DFT results

[r2SCAN+rVV10] clean molybdenum (110) surface, reaction MoO2Cl2 → MoOCl2* + O* at a full inhibitor layer of methanesulfonic acid (bound by MeSO3H → CH3SO3* + ½ H2; 5.9 per nm²), lateral cell area: 1.54 nm² (remark: an inhibitor lifts off the surface, over an unknown barrier; includes a rearrangement of the surface; the inhibitors move aside, over an unknown barrier): transition-state Bader charge of the reacting O atom = -1.09 e
[B3LYP-D4/C-PCM with no outer waters] [B(C₂O₄)(OH)₂]⁻ in aqueous solution, tetrahedral, singlet, ligand bound by 2 carboxyl O; ligand, in any protonation state: oxalate: bond distance d(O–H) for the H with the most positive atomic charge = 0.967 Å, zero-point energy correction = 157.6 kJ mol⁻¹, B coordination number = 4
[r2SCAN-D4/SMD//B3LYP-D4] aqueous-phase reaction between H₂SO₄ and Si(OH)₄ giving Si(OH)₃(OS(O)₂(OH)) and H₂O, 1 molar in pure water, molecules treated as undissociated, explicit solvent omitted (remark: checked against only a few measurements): reaction Gibbs energy Δ_rG at 25 °C = 15.1 kJ mol⁻¹
[harmonic transition-state theory on RPBE//rev-vdW-DF2] the reaction AlH(CH3)2F* + TiF3* → Ti(CH3)F3* + AlH(CH3)F* on Al-terminated γ-TiAl(110) (remark: the barrier may be too low, as DFT didn't follow the whole path): log10 of the site-normalized backward rate constant in s⁻¹ at unit coverages, 300 °C = 1.3